Simulation summary

Calculations on the dissociation of TaClBr3 into TaBr3 and Cl in the gas phase with ωB97M-V//ωB97X-D3(BJ) (remark: not checked against measurements; a ground state's spin is unsure) yield a bond dissociation energy at 0 K of 4.46 eV.
Calculations on gas-phase SnCl3(NSi2H6) fragmentation yielding SnCl3 and NSi2H6 with r2SCAN-D4//ωB97X-D3(BJ) (remark: not checked against measurements) yield a bond dissociation energy at 0 K of 2.99 eV.
Calculations on gas-phase ScCl3(OH2) fragmentation yielding ScCl3 and H2O with ωB97M-V//ωB97X-D3(BJ) (remark: not checked against measurements) yield a bond dissociation energy at 0 K of 1.23 eV.
Calculations on the dissociation of RuI3 into RuI2 and I in the gas phase with CCSD(T)//ωB97X-D3(BJ) (remark: not checked against measurements) yield a bond dissociation energy at 0 K of 1.62 eV.
Calculations on the gas-phase dissociation CH3CF2 → CH2=CF2 + H (parent molecule: 1,1-difluoroethyl radical) with B2GP-PLYP-D3(BJ)//ωB97X-D3(BJ) (remark: not checked against measurements) yield a bond dissociation energy at 0 K of 1.69 eV.
Calculations on the gas-phase dissociation n-C3F7OCF=CF2 → CF2OCFCF2 + C2F5 (parent molecule: perfluoro(propyl vinyl ether)) with r2SCAN-D4//ωB97X-D3(BJ) (remark: not checked against measurements) yield a bond dissociation energy at 0 K of 3.54 eV.
With PBE0-D3(BJ)//ωB97X-D3(BJ), we obtain for the gas-phase dissociation TeMe(SMe) → Te(SMe) + CH3 (remark: not checked against measurements) a bond dissociation energy at 0 K of 2.10 eV.
With r2SCAN-D4//ωB97X-D3(BJ), we obtain for the dissociation of C2HCl3 into CCl2CH and Cl in the gas phase (parent molecule: trichloroethylene) (remark: not checked against measurements) a bond dissociation energy at 0 K of 3.90 eV.
Calculations on the gas-phase dissociation AlH2(NEtMe2) → AlH(NEtMe2) + H with r2SCAN-D4//ωB97X-D3(BJ) (remark: not checked against measurements) yield a bond dissociation energy at 0 K of 2.73 eV.
Calculations on the dissociation of CoClBr into CoCl and Br in the gas phase with ωB97M-V//ωB97X-D3(BJ) (remark: not checked against measurements) yield a bond dissociation energy at 0 K of 3.50 eV.
With B2GP-PLYP-D3(BJ)//ωB97X-D3(BJ), we obtain for the dissociation of MoSCl into MoS and Cl in the gas phase (remark: not checked against measurements) a bond dissociation energy at 0 K of 4.57 eV.
With r2SCAN-D4//ωB97X-D3(BJ), we obtain for the gas-phase dissociation Ru(Me-amd)2(CO)2 → Ru(Me-amd)(CO)2 + Me-amd (Me-amd: N,N'-dimethylacetamidinato) (remark: not checked against measurements) a bond dissociation energy at 0 K of 3.00 eV.
With r2SCAN-D4//ωB97X-D3(BJ), we obtain for the dissociation of AlFBr into AlBr and F in the gas phase (remark: not checked against measurements) a bond dissociation energy at 0 K of 4.92 eV.
With CCSD(T)//ωB97X-D3(BJ), we obtain for the gas-phase dissociation styrene → Ph + C2H3 (remark: not checked against measurements) a bond dissociation energy at 0 K of 4.94 eV.
Calculations on the gas-phase dissociation Rh(acac)3 → Rh(acac)2 + acac (acac: acetylacetonato) with ωB97M-V//ωB97X-D3(BJ) (remark: not checked against measurements) yield a bond dissociation energy at 0 K of 2.85 eV.
Calculations on the gas-phase dissociation HfCp(NMe2)2 → Hf(NMe2)2 + Cp with B2GP-PLYP-D3(BJ)//ωB97X-D3(BJ) (remark: not checked against measurements) yield a bond dissociation energy at 0 K of 4.32 eV.
Calculations on the gas-phase dissociation SiH3(SiMe3) → SiH2(SiMe3) + H with CCSD(T)//ωB97X-D3(BJ) (remark: not checked against measurements) yield a bond dissociation energy at 0 K of 3.74 eV.
Calculations on the gas-phase dissociation MoO2Cl2(OH2) → MoOCl2(OH2) + O with r2SCAN-D4//ωB97X-D3(BJ) (remark: not checked against measurements) yield a bond dissociation energy at 0 K of 5.98 eV.
Calculations on the gas-phase dissociation WCp(NO) → WCp + NO with PBE0-D3(BJ)//ωB97X-D3(BJ) (remark: not checked against measurements; a ground state's spin is unsure; a structure keeps a stray imaginary mode) yield a bond dissociation energy at 0 K of 3.93 eV.
With PBE0-D3(BJ)//ωB97X-D3(BJ), we obtain for the dissociation of CHClBr into CClBr and H in the gas phase (remark: not checked against measurements) a bond dissociation energy at 0 K of 3.81 eV.
With r2SCAN-D4//ωB97X-D3(BJ), we obtain for the gas-phase dissociation NbF5(PH3) → NbF5 + PH3 (remark: not checked against measurements) a bond dissociation energy at 0 K of 0.47 eV.
Calculations on the dissociation of PtOF2 into PtF2 and O in the gas phase with PBE0-D3(BJ)//ωB97X-D3(BJ) (remark: not checked against measurements) yield a bond dissociation energy at 0 K of 2.48 eV.
With r2SCAN-D4//ωB97X-D3(BJ), we obtain for the gas-phase dissociation SiEtF2 → SiEtF + F (remark: not checked against measurements) a bond dissociation energy at 0 K of 5.49 eV.
Calculations on the gas-phase dissociation MoCpCl(CO) → MoCpCl + CO with ωB97M-V//ωB97X-D3(BJ) (remark: not checked against measurements) yield a bond dissociation energy at 0 K of 1.26 eV.